{"compound": "Sb on CdZnTe2(001)", "method": "r²SCAN", "specific interfacial energy [J m⁻²]": 0.621}
{"compound": "P6₃/mmc Mo₂GaC(0001)/P-3m1 SrZn₂P₂(0001) interface", "method": "r2SCAN+rVV10", "remark": "this method failed a lab check: work of separation", "interfacial work of separation [J m⁻²]": 2.78}
{"compound": "Fm-3m Au(110) on Cmcm Al2TiO5(010)", "method": "r2SCAN+rVV10", "remark": "this method failed a lab check: work of separation", "interfacial work of separation [J m⁻²]": 0.727}
{"compound": "Fm-3m Rh(100) on F-43m GaSb(100)", "method": "r2SCAN+rVV10 with HSE06 band edges", "remark": "this method failed a lab check: a barrier's change between two metals on one substrate", "electron barrier height [eV]": 0.702, "hole barrier height [eV]": -0.0881}
{"compound": "ML α-In₂Se₃ (octahedral In down) contacted by Fe(100)", "method": "r2SCAN+rVV10", "remark": "the sheet didn't stay whole", "unrelaxed separation energy per unit area [J m⁻²]": 4.13, "interfacial spacing [Å]": 1.69, "contact work function [eV]": 3.83, "shift of the vacuum level caused by the 2D overlayer [eV]": 1.29}
{"compound": "Fm-3m Al(110) on Pnma GdGaO₃(001)", "method": "r2SCAN+rVV10 with HSE06 band edges", "remark": "this method failed a lab check: a barrier's change between two metals on one substrate; 4f levels left out", "electron barrier height [eV]": 2.26, "hole barrier height [eV]": 3.56}
{"compound": "R-3 TiNb₃O₆(11-20)/R-3m NaHF₂(01-12) interface", "method": "r2SCAN+rVV10", "interfacial work of separation [J m⁻²]": 0.868, "shortest interatomic distance across the interface [Å]": 1.04, "interfacial dipole [eV]": 1.14}
{"compound": "Fm-3m Cu(111)/P-3m1 CaMg₂As₂(0001) interface", "method": "r2SCAN+rVV10", "remark": "this method failed a lab check: work of separation", "interfacial work of separation [J m⁻²]": 1.40}
{"compound": "P6₃/mmc Zr₂InN(0001) on P6₃/mmc MoS₂(0001)", "method": "r2SCAN+rVV10 with HSE06 band edges", "remark": "this method failed a lab check: a barrier's change between two metals on one substrate", "electron barrier height [eV]": 0.636, "hole barrier height [eV]": 0.810}
{"compound": "P6₃/mmc Ti₂InN(0001)/R-3m KLuS₂(0001) interface", "method": "r2SCAN+rVV10", "shortest interatomic distance across the interface [Å]": 3.59, "interfacial dipole [eV]": 2.93}
{"compound": "P4₂/nmc ZrO₂(100)/I4/mmm KAgO(110) interface", "method": "r2SCAN+rVV10", "interfacial work of separation [J m⁻²]": 1.37, "shortest interatomic distance across the interface [Å]": 2.16, "interfacial dipole [eV]": 2.59}
{"compound": "In deposited on AlSb(110)", "method": "r²SCAN", "specific interfacial energy [J m⁻²]": 0.253}